DFT results

Calculations on HfSnSe3 in Pnma with r2SCAN+rVV10 yield a mass per unit volume of 6.60 g/cm3, an energy relative to competing phases of 0 meV/atom and an E_coh of 4.77 eV per atom. Calculations on FeGe in P4/mmm with r²SCAN yield a mass per unit volume of 8.43 g/cm3, an energy relative to competing phases of 346 meV/atom, an E_coh of 3.98 eV per atom and a DOS at EF of 0.52 per eV per atom. Calculations on Cu3AgBe4 in P4/mmm with r²SCAN yield a mass per unit volume of 6.71 g/cm3, an energy relative to competing phases of 85 meV/atom, an E_coh of 3.75 eV per atom and a DOS at EF of 0.23 per eV per atom. Calculations on Bi10Ge4O23 in P1 with r²SCAN yield a mass per unit volume of 8.05 g/cm3, an energy relative to competing phases of 32 meV/atom and an E_coh of 4.28 eV per atom. Calculations on ScB3O6 in P63/m with r²SCAN yield a mass per unit volume of 2.23 g/cm3, an energy relative to competing phases of 68 meV/atom and an E_coh of 6.81 eV per atom. With r²SCAN, we obtain for ScAlW3O12 in P213 a mass per unit volume of 4.54 g/cm3, an energy relative to competing phases of 25 meV/atom and an E_coh of 6.54 eV per atom. Calculations on In2Ti4N3 in R-3m (NSP calculation) with r²SCAN yield a mass per unit volume of 6.49 g/cm3, an E_coh of 5.59 eV per atom and a DOS at EF of 0.37 per eV per atom. With r2SCAN+rVV10, we obtain for PtSnI6 in R-3 a mass per unit volume of 6.17 g/cm3, an energy relative to competing phases of 86 meV/atom and an E_coh of 2.53 eV per atom. Calculations on K2TaSe2 in P63/mmc with r2SCAN+rVV10 yield a mass per unit volume of 5.02 g/cm3, an energy relative to competing phases of 362 meV/atom, an E_coh of 3.90 eV per atom and a DOS at EF of 0.12 per eV per atom. Calculations on Sc6SiSe5 in C2/m with r²SCAN yield a mass per unit volume of 4.67 g/cm3, an energy relative to competing phases of -7 meV/atom, an E_coh of 5.16 eV per atom and a DOS at EF of 0.50 per eV per atom. With r2SCAN+U, we obtain for Ca4Ni3V(P2O7)4 in P1 a mass per unit volume of 3.58 g/cm3 and an energy relative to competing phases of 24 meV/atom. With r²SCAN, we obtain for GaB6 in R-3m a mass per unit volume of 3.48 g/cm3, an E_coh of 5.62 eV per atom and a DOS at EF of 0.073 per eV per atom.